1. InGaZnO<sub>4</sub> in the amorphous phase, O atom (neighbours Zn at 1.90 Å (which has 3 O), Zn at 1.96 Å (4 O), In at 2.15 Å (6 O), In at 2.35 Å (6 O)), quenched structure 8, no defects, broadening of 1 eV, energy axis shifted so the ZnO peak matches experiment: r2SCAN with half a core hole (remark: such values missed their lab check; a learned potential made the glass) O K-edge absorption onset at a cross section of 0.25 Mb 531.84 eV, O K-edge XAS centroid (528–548 eV) 538.65 eV, O K-edge NEXAFS peak position (1st of 4) 534.1 eV, photon energy of O K-edge absorption peak 2 of 4 537.9 eV, O K-edge absorption peak energy (3rd of 4 peaks) 541.0 eV, photon energy of the 4th of 4 absorption maxima at the oxygen K edge 545.6 eV